DFT results

| Formula | Space group | System | Functional | Remark | Result |
|---|---|---|---|---|---|
| Al$_{2}$AsBi | No. 156 | on the lattice of Al2AsSb | HSE | doubtful: the step to a band edge, which was taken from another method's bands, may not hold here | calculated E$_{g}$^dir 0.410 eV |
| Nb$_{3}$Mn$_{4}$RuC$_{2}$ | No. 127 | - | GGA-PBE | - | a 9.046 Å; unit-cell parameter c 2.924 Å |
| SrHfO$_{2}$F$_{2}$ | No. 160 | - | GGA-PBEsol | - | calculated E$_{g}$ 4.52 eV |
| Cu$_{2}$InScO$_{4}$ | No. 164 | - | HSE | - | calculated E$_{g}$ 2.19 eV |
| CuIn2GeO6 | P-6m2 | +2.4% biaxial strain in the (0001) plane, other dimensions held | r²SCAN | - | density of states within about 0.2 eV of the Fermi energy 0.075 states/eV per atom; spin polarisation in the vicinity of the Fermi level -53.73 %; maximum local spin moment 0.710 μ_B; E(ε) − E(0) 14.64 meV per atom; mean in-plane stress σ$_{∥}$ (positive = tensile) 8.304 GPa |
| Ta$_{3}$TiC$_{4}$ | No. 47 | -1.5% uniaxial strain along [010] | PET-MAD-S 1.6 (machine-learned potential) | - | E(ε) − E(0) 5.044 meV per atom; σ (uniaxial, tension positive) -9.892 GPa |
| MnAl2O4 spinel | Fd-3m | -0.8% biaxial strain in the (001) plane | SevenNet-0 (machine-learned potential) | - | average volume per atom 10.2 A^3/atom |
| ordered PbS$_{0.2}$Se$_{0.8}$ | No. 71 | +1.2% uniaxial strain along [001] | GGA-PBE | - | average volume per atom 29.6 A^3/atom |
| YScInN$_{3}$ | No. 44 | - | PET-MAD-S 1.6+D3(BJ) (machine-learned potential) | - | ΔH$_{f}$ -1.44 eV/atom |
| TiRuPd$_{2}$Si$_{8}$ | No. 10 | at 4 GPa | GGA-PBEsol | - | average volume per atom 15.1 A^3/atom |
| PbC$_{6}$ | No. 191 | - | GGA-PBE | - | average volume per atom 17.2 A^3/atom |
| Co$_{5}$Ni | No. 10 | -0.75% biaxial strain in the (001) plane | GGA-PBEsol | - | net spin moment 1.45 μB/atom |